{"formula": "cyclo-CH2CH2CH2CH2CHCH adsorption structure on Mo(321)", "xc": "rev-vdW-DF2", "remark": "this method missed its lab check", "Ead (negative = bound) [eV]": -1.91, "reaction energy of formation from gaseous CH4 and gaseous H2 [eV]": 3.31}
{"formula": "TiCl4 adsorbed on fluorinated anatase TiO2(001), with 4.7 terminal F per nm²", "case": "molecularly adsorbed at 0.78 per nm²", "xc": "ωB97M-V//r2SCAN+rVV10", "remark": "not checked against measurements; the real surface's reconstruction is left out", "energy of adsorption, negative when adsorption is favorable [eV]": -1.38}
{"formula": "SiMe2(NMe2)2 adsorbed on fluorinated wurtzite ZnO(10-10), with 11.9 F per nm²", "case": "molecularly adsorbed at 0.75 per nm²", "xc": "ωB97M-V//r2SCAN+rVV10", "remark": "not checked against measurements; the surface is metastable, as it has a lower form; a bond of the surface opens", "energy of adsorption, negative when adsorption is favorable [eV]": -1.70}
{"formula": "Sb(SiMe3)3 adsorbed on hydroxylated α-Al2O3(0001), with 15.3 bridging OH per nm²", "case": "molecularly adsorbed at 0.73 per nm²", "xc": "HSE06-D3//r2SCAN+rVV10", "remark": "not checked against measurements", "energy of adsorption, negative when adsorption is favorable [eV]": -1.34}
{"formula": "atomic F adsorbed on bare 4H-SiC(11-20)", "case": "surface coverage 0.93 /nm²", "xc": "rev-vdW-DF2//r2SCAN+rVV10", "remark": "the same calculation in r2SCAN+rVV10 missed its lab check", "energy of adsorption, negative when adsorption is favorable [eV]": -5.44, "E_ads (vs. ½ F2) [eV]": -4.26}
{"formula": "SiH4/Co(0001)", "xc": "RPBE//rev-vdW-DF2", "remark": "the same calculation in rev-vdW-DF2 missed its lab check; some starts fell apart, so it may be short-lived", "Ead (negative = bound) [eV]": -1.03}
{"formula": "hexafluorobutadiene adsorbed on Si(111), with one H on each top Si atom", "case": "coverage 0.87 per nm², intact", "xc": "ωB97M-V//r2SCAN+rVV10", "remark": "not checked against measurements", "energy of adsorption, negative when adsorption is favorable [eV]": -0.33}
{"formula": "SiCl4 adsorbed on AlN(0001), with OH on three in four of the top Al atoms and H2O on the rest", "case": "coverage 1.00 per nm², intact", "xc": "RPBE-D3//r2SCAN+rVV10", "remark": "not checked against measurements; partly dissociated, with a bond stretched by over 18%; the slab has an unscreened polarization field; the surface is metastable, as it has a lower form; a bond of the surface opens", "energy of adsorption, negative when adsorption is favorable [eV]": -0.18}
{"formula": "RuOF adsorbed on Ru(0001) already carrying 13.8 Zn adatoms per square nanometre", "case": "simulation cell of 1.02 nm² in the surface plane", "xc": "RPBE//rev-vdW-DF2", "remark": "the same calculation in rev-vdW-DF2 missed its lab check on clean surfaces", "Ead (negative = bound) [eV]": -4.39, "coverage-induced change in adsorption energy from the clean surface (positive if weaker) [eV]": -0.45}
{"formula": "ZnMe2 adsorbed on amorphous HfO2 with 6.7 OH per nm²", "case": "coverage 0.84 per nm², intact", "xc": "RPBE-D3//r2SCAN+rVV10", "remark": "not checked against measurements; one small patch, and a learned potential made the glass", "energy of adsorption, negative when adsorption is favorable [eV]": -0.67}
{"formula": "HCl on hydroxylated α-cristobalite SiO2(101) with 4.9 Q3 silanols per nm²", "case": "molecularly adsorbed at 0.61 per nm²", "xc": "RPA@PBEsol//r2SCAN+rVV10", "remark": "not checked against measurements", "energy of adsorption, negative when adsorption is favorable [eV]": -0.26}
{"formula": "AlMe2Cl adsorbed on fluorinated monoclinic ZrO2(-111), with 18.0 F per nm²", "case": "coverage 0.75 per nm², intact", "xc": "ωB97M-V//r2SCAN+rVV10", "remark": "not checked against measurements; counts from the monomer, though the vapour can be largely dimers; the surface is metastable, as it has a lower form; at best metastable, as a reacted form is lower in r2SCAN+rVV10; a bond of the surface opens", "energy of adsorption, negative when adsorption is favorable [eV]": -1.49}
{"formula": "Mo(CO)6 adsorbed on diamond(100)-(2×1) with one H on each dimer atom", "case": "molecularly adsorbed at 0.99 per nm²", "xc": "rev-vdW-DF2//r2SCAN+rVV10", "remark": "not checked against measurements", "energy of adsorption, negative when adsorption is favorable [eV]": -0.29}
{"formula": "C2H2 adsorbate on the aluminum-terminated (001) face of θ-CuAl2", "xc": "r2SCAN+rVV10//rev-vdW-DF2", "remark": "the same calculation in rev-vdW-DF2 missed its lab check", "Ead (negative = bound) [eV]": -2.47, "reaction energy of formation from gaseous CH4 and gaseous H2 [eV]": 2.44}
{"formula": "Si0.5Ge0.5(100)-(2×1) with H-capped dimers (one H per dimer atom) and adsorbed Mo(C6H6)2", "case": "molecularly adsorbed at 0.82 per nm²", "xc": "HSE06-D3//r2SCAN+rVV10", "remark": "not checked against measurements; the gap nearly closes, so it's sensitive to the cell and method; one random arrangement of the alloy", "energy of adsorption, negative when adsorption is favorable [eV]": -0.73}
{"formula": "B2H6 on bare CoSi2(111) terminated by a Si-Co-Si trilayer", "case": "molecularly adsorbed at 0.91 per nm²", "xc": "vdW-DF2", "remark": "not checked against measurements; at best metastable, as a reacted form is lower in r2SCAN+rVV10", "energy of adsorption, negative when adsorption is favorable [eV]": -0.23}
{"formula": "HCl adsorbed on bare θ-TaN(0001), ending in Ta", "case": "coverage 1.12 per nm², intact", "xc": "RPBE", "remark": "the same calculation in r2SCAN+rVV10 missed its lab check; the surface is metastable, as it has a lower form; at best metastable, as a reacted form is lower in r2SCAN+rVV10", "energy of adsorption, negative when adsorption is favorable [eV]": 0.05}
{"formula": "Al(CH2CHCH2)Cl2/IrAl(110) with mixed Al/Ir termination", "xc": "optB88-vdW//rev-vdW-DF2", "remark": "the same calculation in rev-vdW-DF2 missed its lab check", "Ead (negative = bound) [eV]": -2.77, "formation energy referenced to solid Al and gas-phase CH4, HCl and H2 [eV]": -1.81}
{"formula": "SiBrI3 on Si-terminated TaSi2(10-12)", "xc": "r2SCAN+rVV10//rev-vdW-DF2", "remark": "the same calculation in rev-vdW-DF2 missed its lab check; some starts fell apart, so it may be short-lived", "Ead (negative = bound) [eV]": -0.72, "ΔE_form (ref. HBr(g), SiH4(g), HI(g), H2(g)) [eV]": -3.56}
{"formula": "Ir(EtCp)(cod) adsorbed on Ir(111) precovered with 7.4 O per nm²", "case": "1.61 nm² cell, cod: 1,5-cyclooctadiene", "xc": "r2SCAN+rVV10//rev-vdW-DF2", "remark": "the same calculation in rev-vdW-DF2 missed its lab check on clean surfaces; includes a transfer of charge that depends on the cell, and is probably overstated", "Ead (negative = bound) [eV]": -1.62}
{"formula": "SiH4 adsorbed on the Cl-precovered Si-terminated C54-TiSi2(111) surface (7.3 Cl/nm²)", "case": "simulation cell of 1.36 nm² in the surface plane", "xc": "r2SCAN+rVV10//rev-vdW-DF2", "remark": "the same calculation in rev-vdW-DF2 missed its lab check on clean surfaces; the surface itself rearranges; the layer rearranges into a lower form than its reference; may include a further rebuilding of the surface", "Ead (negative = bound) [eV]": -0.26}
{"formula": "atomic I adsorbate on Si-terminated t-MoSi2(112) with 16.9 preadsorbed Si/nm²", "case": "simulation cell of 1.24 nm² in the surface plane", "xc": "optB88-vdW//rev-vdW-DF2", "remark": "the same calculation in rev-vdW-DF2 missed its lab check on clean surfaces; the surface itself rearranges; the layer rearranges into a lower form than its reference; the layer has a lower arrangement that the search missed", "Ead (negative = bound) [eV]": -2.77, "coverage-induced change in adsorption energy from the clean surface (positive if weaker) [eV]": -0.04}
{"formula": "SiHMe3 adsorbed on bare Ge(100), with buckled dimers (p(2×2))", "case": "molecularly adsorbed at 0.78 per nm²", "xc": "r2SCAN+rVV10", "remark": "this method missed its lab check", "energy of adsorption, negative when adsorption is favorable [eV]": -0.76}
{"formula": "GaMe3 adsorbed on bare amorphous InGaZnO4", "case": "coverage 0.86 per nm², intact", "xc": "rev-vdW-DF2//r2SCAN+rVV10", "remark": "not checked against measurements; one small patch, and a learned potential made the glass; at best metastable, as a reacted form is lower in r2SCAN+rVV10", "energy of adsorption, negative when adsorption is favorable [eV]": -1.31}